DFT results

1. Pr2TeO6 (P212121): r2SCAN shear modulus of elasticity 55 GPa, modulus of elasticity in tension 143 GPa
2. Sc18Mo2SeO36 (P-3, no. 147): r2SCANh theoretical SOC-corrected band gap 3.62 eV, ρ 4.34 g/cm³, decomposition energy (negative if stable) 11 meV per atom
3. Sb3AsTe6 (P2_1/m, no. 11): r2SCANh theoretical VBM–CBM gap 0.4 eV
4. AgCd2InSe2S2 (Cm, no. 8): G0W0 with spin-orbit coupling theoretical VBM–CBM gap 1.1 eV